{"formula": "C12H10Cl2NNaO5", "sg": "P-1, triclinic", "xc": "r2SCAN+rVV10", "mean atoms-in-molecules (AIM) basin volume for Na [Å³]": 8.8, "mean atoms-in-molecules (AIM) basin volume for C [Å³]": 9.1, "mean atoms-in-molecules (AIM) basin volume for O [Å³]": 17.4, "mean atoms-in-molecules (AIM) basin volume for N [Å³]": 13.3, "mean atoms-in-molecules (AIM) basin volume for H [Å³]": 4.6, "mean atoms-in-molecules (AIM) basin volume for Cl [Å³]": 28.2}
{"formula": "BaHgPuTe3", "sg": "P21/m, monoclinic", "xc": "r2SCAN+rVV10", "mean atoms-in-molecules (AIM) basin volume for Ba [Å³]": 27.7, "mean atoms-in-molecules (AIM) basin volume for Hg [Å³]": 27.6, "mean atoms-in-molecules (AIM) basin volume for Pu [Å³]": 22.7, "mean atoms-in-molecules (AIM) basin volume for Te [Å³]": 41.3}
{"formula": "Sc2CoAu", "sg": "P4/mmm, tetragonal", "xc": "r²SCAN", "mean atoms-in-molecules (AIM) basin volume for Sc [Å³]": 11.0, "mean atoms-in-molecules (AIM) basin volume for Co [Å³]": 21.4, "mean atoms-in-molecules (AIM) basin volume for Au [Å³]": 27.9}
{"formula": "La2Pd6Sb", "sg": "C2/m", "xc": "r²SCAN", "mean atoms-in-molecules (AIM) basin volume for La [Å³]": 21.1, "mean atoms-in-molecules (AIM) basin volume for Pd [Å³]": 19.5, "mean atoms-in-molecules (AIM) basin volume for Sb [Å³]": 21.4}
{"formula": "La2PtCu3Ge4", "sg": "P-4m2, tetragonal", "xc": "r²SCAN", "mean atoms-in-molecules (AIM) basin volume for La [Å³]": 21.3, "mean atoms-in-molecules (AIM) basin volume for Pt [Å³]": 22.6, "mean atoms-in-molecules (AIM) basin volume for Cu [Å³]": 14.8, "mean atoms-in-molecules (AIM) basin volume for Ge [Å³]": 18.8}
{"formula": "NaCaMoF6", "sg": "P-31c", "xc": "r2SCAN+U", "mean atoms-in-molecules (AIM) basin volume for Na [Å³]": 8.7, "mean atoms-in-molecules (AIM) basin volume for Ca [Å³]": 12.1, "mean atoms-in-molecules (AIM) basin volume for Mo [Å³]": 13.3, "mean atoms-in-molecules (AIM) basin volume for F [Å³]": 16.0}
{"formula": "Ca3SbTe", "sg": "Cmce, orthorhombic", "xc": "r2SCAN+rVV10", "mean atoms-in-molecules (AIM) basin volume for Ca [Å³]": 16.3, "mean atoms-in-molecules (AIM) basin volume for Sb [Å³]": 56.0, "mean atoms-in-molecules (AIM) basin volume for Te [Å³]": 47.9}
{"formula": "Be2(BO3)Cl", "sg": "R-3c, rhombohedral", "xc": "r²SCAN", "mean atoms-in-molecules (AIM) basin volume for Be [Å³]": 1.5, "mean atoms-in-molecules (AIM) basin volume for B [Å³]": 1.6, "mean atoms-in-molecules (AIM) basin volume for O [Å³]": 15.5, "mean atoms-in-molecules (AIM) basin volume for Cl [Å³]": 35.9}
{"formula": "NaLa2InSe4", "sg": "P2/m, monoclinic", "xc": "r2SCAN+rVV10", "mean atoms-in-molecules (AIM) basin volume for Na [Å³]": 10.9, "mean atoms-in-molecules (AIM) basin volume for La [Å³]": 22.2, "mean atoms-in-molecules (AIM) basin volume for In [Å³]": 28.8, "mean atoms-in-molecules (AIM) basin volume for Se [Å³]": 38.9}
{"formula": "AuInO2", "sg": "P63/mmc, hexagonal", "xc": "r²SCAN", "mean atoms-in-molecules (AIM) basin volume for Au [Å³]": 22.7, "mean atoms-in-molecules (AIM) basin volume for In [Å³]": 11.8, "mean atoms-in-molecules (AIM) basin volume for O [Å³]": 12.2}
{"formula": "Co4Pt5", "sg": "I4/mmm, tetragonal", "xc": "r²SCAN", "mean atoms-in-molecules (AIM) basin volume for Co [Å³]": 10.3, "mean atoms-in-molecules (AIM) basin volume for Pt [Å³]": 16.1}
{"formula": "ScNiIrSi2", "sg": "I-4m2, tetragonal", "xc": "r²SCAN", "mean atoms-in-molecules (AIM) basin volume for Sc [Å³]": 11.1, "mean atoms-in-molecules (AIM) basin volume for Ni [Å³]": 12.7, "mean atoms-in-molecules (AIM) basin volume for Ir [Å³]": 23.0, "mean atoms-in-molecules (AIM) basin volume for Si [Å³]": 13.3}
{"formula": "Mg2Co3Ni", "sg": "R-3m, rhombohedral", "xc": "r²SCAN", "mean atoms-in-molecules (AIM) basin volume for Mg [Å³]": 5.6, "mean atoms-in-molecules (AIM) basin volume for Co [Å³]": 16.8, "mean atoms-in-molecules (AIM) basin volume for Ni [Å³]": 17.6}
{"formula": "Ba7Rh2Ag2", "sg": "P-1", "xc": "r²SCAN", "mean atoms-in-molecules (AIM) basin volume for Ba [Å³]": 35.9, "mean atoms-in-molecules (AIM) basin volume for Rh [Å³]": 41.3, "mean atoms-in-molecules (AIM) basin volume for Ag [Å³]": 45.7}
{"formula": "Sr3Pd4Ge4", "sg": "I-43m", "xc": "r²SCAN", "mean atoms-in-molecules (AIM) basin volume for Sr [Å³]": 19.8, "mean atoms-in-molecules (AIM) basin volume for Pd [Å³]": 22.3, "mean atoms-in-molecules (AIM) basin volume for Ge [Å³]": 23.3}
{"formula": "ScNb3Ru4", "sg": "Pmmm, orthorhombic", "xc": "r²SCAN", "mean atoms-in-molecules (AIM) basin volume for Sc [Å³]": 9.6, "mean atoms-in-molecules (AIM) basin volume for Nb [Å³]": 13.4, "mean atoms-in-molecules (AIM) basin volume for Ru [Å³]": 19.3}
{"formula": "Sr4Bi2N", "sg": "Cmmm, orthorhombic", "xc": "r2SCAN+rVV10", "mean atoms-in-molecules (AIM) basin volume for Sr [Å³]": 20.8, "mean atoms-in-molecules (AIM) basin volume for Bi [Å³]": 55.0, "mean atoms-in-molecules (AIM) basin volume for N [Å³]": 19.9}
{"formula": "Nb2V4Sn3C3", "sg": "C2/c, monoclinic", "xc": "r²SCAN", "mean atoms-in-molecules (AIM) basin volume for Nb [Å³]": 13.4, "mean atoms-in-molecules (AIM) basin volume for V [Å³]": 10.0, "mean atoms-in-molecules (AIM) basin volume for Sn [Å³]": 23.5, "mean atoms-in-molecules (AIM) basin volume for C [Å³]": 11.7}
{"formula": "calcium selenate", "sg": "Cmce, orthorhombic", "xc": "r²SCAN", "mean atoms-in-molecules (AIM) basin volume for Ca [Å³]": 11.7, "mean atoms-in-molecules (AIM) basin volume for Se [Å³]": 7.9, "mean atoms-in-molecules (AIM) basin volume for O [Å³]": 15.8}
{"formula": "K2TeO2F4", "sg": "I4/m, tetragonal", "xc": "r²SCAN", "mean atoms-in-molecules (AIM) basin volume for K [Å³]": 20.1, "mean atoms-in-molecules (AIM) basin volume for Te [Å³]": 8.4, "mean atoms-in-molecules (AIM) basin volume for O [Å³]": 18.4, "mean atoms-in-molecules (AIM) basin volume for F [Å³]": 16.1}
{"formula": "ZrCuZn2", "sg": "Cmcm, orthorhombic", "xc": "r²SCAN", "mean atoms-in-molecules (AIM) basin volume for Zr [Å³]": 15.2, "mean atoms-in-molecules (AIM) basin volume for Cu [Å³]": 15.5, "mean atoms-in-molecules (AIM) basin volume for Zn [Å³]": 15.4}
{"formula": "LaCo2SnSb", "sg": "P4/nmm, tetragonal", "xc": "r²SCAN", "mean atoms-in-molecules (AIM) basin volume for La [Å³]": 21.8, "mean atoms-in-molecules (AIM) basin volume for Co [Å³]": 15.8, "mean atoms-in-molecules (AIM) basin volume for Sn [Å³]": 22.0, "mean atoms-in-molecules (AIM) basin volume for Sb [Å³]": 24.6}
{"formula": "YCoNiGe2", "sg": "I-4m2, tetragonal", "xc": "r²SCAN", "mean atoms-in-molecules (AIM) basin volume for Y [Å³]": 15.1, "mean atoms-in-molecules (AIM) basin volume for Co [Å³]": 13.8, "mean atoms-in-molecules (AIM) basin volume for Ni [Å³]": 14.0, "mean atoms-in-molecules (AIM) basin volume for Ge [Å³]": 18.3}
{"formula": "La2O", "sg": "P4/mmm", "xc": "r²SCAN", "mean atoms-in-molecules (AIM) basin volume for La [Å³]": 28.1, "mean atoms-in-molecules (AIM) basin volume for O [Å³]": 13.0}